{"formula": "Sc2Ti2BiSb", "sg": "I4mm", "xc": "rVV10", "density of states within about 0.2 eV of the Fermi energy [states/eV per atom]": 1.180}
{"formula": "BaCuSn3", "sg": "I4mm", "case": "(100) plane strained biaxially by +1%", "xc": "BEEF-vdW", "density of states within about 0.2 eV of the Fermi energy [states/eV per atom]": 0.302, "strain-induced change in total energy [meV/atom]": 0.873, "half-trace of the in-plane stress tensor (compression negative) [GPa]": 0.491}
{"formula": "KErPo2", "sg": "P63/mmc", "xc": "PBEsol", "remark": "doubtful", "density of states within about 0.2 eV of the Fermi energy [states/eV per atom]": 1.927}
{"formula": "HfTi2S5Se", "sg": "P3m1", "xc": "r²SCAN+D3(BJ)", "density of states within about 0.2 eV of the Fermi energy [states/eV per atom]": 0.100}
{"formula": "NiAl3", "sg": "C2/m", "case": "+1% uniaxial strain along [100]", "xc": "r²SCAN+rVV10", "density of states within about 0.2 eV of the Fermi energy [states/eV per atom]": 0.450, "mean magnitude of the group velocity on the Fermi surface [10⁵ m/s]": 6.859}
{"formula": "TiPtZn", "sg": "P4mm", "xc": "PBEsol", "density of states within about 0.2 eV of the Fermi energy [states/eV per atom]": 0.808, "Hill shear modulus [GPa]": 75.61, "aggregate Young's modulus Y (VRH) [GPa]": 196.8, "elastic constant C11 [GPa]": 265.4, "elastic constant C12 [GPa]": 118.3, "elastic constant C13 [GPa]": 126.7}
{"formula": "zirconium monosulfide (ZrS)", "sg": "P4/nmm", "case": "(110) plane strained biaxially by -1.6%", "xc": "optB88-vdW", "density of states within about 0.2 eV of the Fermi energy [states/eV per atom]": 0.680, "strain-induced change in total energy [meV/atom]": 9.617, "half-trace of the in-plane stress tensor (compression negative) [GPa]": -5.492}
{"formula": "AgCu2Cl4", "sg": "I-4", "xc": "GFN1-xTB (tight binding)", "density of states within about 0.2 eV of the Fermi energy [states/eV per atom]": 2.399, "Hill shear modulus [GPa]": 4.88, "aggregate Young's modulus Y (VRH) [GPa]": 13.39, "elastic constant C11 [GPa]": 20.72, "elastic constant C12 [GPa]": 15.74, "elastic constant C13 [GPa]": 15.23}
{"formula": "MgCoGa", "sg": "I4mm", "xc": "LDA", "density of states within about 0.2 eV of the Fermi energy [states/eV per atom]": 0.545, "mean magnitude of the group velocity on the Fermi surface [10⁵ m/s]": 3.562, "degree of spin polarisation around EF [%]": 22.26, "maximum site-projected spin moment [Bohr magnetons]": 0.404}
{"formula": "CuZr2Sb3", "sg": "P-4m2", "xc": "PBEsol", "density of states within about 0.2 eV of the Fermi energy [states/eV per atom]": 0.586, "Hill shear modulus [GPa]": 50.35, "aggregate Young's modulus Y (VRH) [GPa]": 130.0, "elastic constant C11 [GPa]": 157.6, "elastic constant C12 [GPa]": 78.62, "elastic constant C13 [GPa]": 72.15}
{"formula": "BaMg2AgAl", "sg": "I4mm", "xc": "r²SCAN+SOC", "density of states within about 0.2 eV of the Fermi energy [states/eV per atom]": 0.633}
{"formula": "YCuGa5", "sg": "P4/mmm", "xc": "PBEsol", "density of states within about 0.2 eV of the Fermi energy [states/eV per atom]": 0.386, "Hill shear modulus [GPa]": 32.81, "aggregate Young's modulus Y (VRH) [GPa]": 86.76, "elastic constant C11 [GPa]": 134.6, "elastic constant C12 [GPa]": 37.25, "elastic constant C13 [GPa]": 66.45}
{"formula": "TaW3Mo4", "sg": "Pmmm", "case": "+1.5% biaxial strain in the (100) plane, other dimensions held", "xc": "OFR2", "density of states within about 0.2 eV of the Fermi energy [states/eV per atom]": 0.534}
{"formula": "TiCd2", "sg": "P4/nmm", "xc": "HSE06", "remark": "doubtful", "density of states within about 0.2 eV of the Fermi energy [states/eV per atom]": 0.428}
{"formula": "Fe7Al2", "sg": "P-3m1", "case": "(0001) plane strained biaxially by +1.2%", "xc": "r²SCAN+rVV10", "density of states within about 0.2 eV of the Fermi energy [states/eV per atom]": 0.499, "degree of spin polarisation around EF [%]": -40.49, "maximum site-projected spin moment [Bohr magnetons]": 2.636}
{"formula": "MoCo4", "sg": "I4/m", "xc": "optPBE-vdW", "density of states within about 0.2 eV of the Fermi energy [states/eV per atom]": 1.365, "degree of spin polarisation around EF [%]": -26.43, "maximum site-projected spin moment [Bohr magnetons]": 0.987}
{"formula": "NbAu2", "sg": "P6/mmm", "case": "under an applied pressure of 4 GPa", "xc": "PBEsol", "density of states within about 0.2 eV of the Fermi energy [states/eV per atom]": 0.308, "mean magnitude of the group velocity on the Fermi surface [10⁵ m/s]": 6.372}
{"formula": "Sr2Ag3In", "sg": "Cm", "case": "under an applied pressure of 1 GPa", "xc": "PBEsol", "density of states within about 0.2 eV of the Fermi energy [states/eV per atom]": 0.589}
{"formula": "W2IrPt", "sg": "Pmmm", "xc": "vdW-DF-cx", "density of states within about 0.2 eV of the Fermi energy [states/eV per atom]": 0.570, "mean magnitude of the group velocity on the Fermi surface [10⁵ m/s]": 4.787, "ΔE (vs. Pmm2 phase) [meV/atom]": 40.69}
{"formula": "Y2Pd2PBiO2", "sg": "P4mm", "xc": "optB88-vdW", "density of states within about 0.2 eV of the Fermi energy [states/eV per atom]": 0.745}
{"formula": "Ba4Au", "sg": "Pm-3m", "xc": "r2SCAN", "density of states within about 0.2 eV of the Fermi energy [states/eV per atom]": 0.815, "unscreened plasma energy averaged over polarisation directions [eV]": 1.930, "⟨ρλ⟩ (orientational average) [10⁻¹⁶ Ω m²]": 55.33}
{"formula": "Hf2ZrVN4", "sg": "Pmm2", "xc": "PBEsol", "density of states within about 0.2 eV of the Fermi energy [states/eV per atom]": 0.454, "Hill shear modulus [GPa]": 147.5, "aggregate Young's modulus Y (VRH) [GPa]": 375.6, "Poisson's ratio (Voigt–Reuss–Hill average)": 0.273, "longitudinal sound speed in the polycrystalline material [km/s]": 6.658, "vt (polycrystal) [km/s]": 3.720}
{"formula": "Hf5BN4", "sg": "I4/m", "case": "under an applied pressure of 1.5 GPa", "xc": "r2SCAN", "density of states within about 0.2 eV of the Fermi energy [states/eV per atom]": 0.242}
{"formula": "CaPdN", "sg": "P42/mmc", "xc": "optB86b-vdW", "density of states within about 0.2 eV of the Fermi energy [states/eV per atom]": 0.452}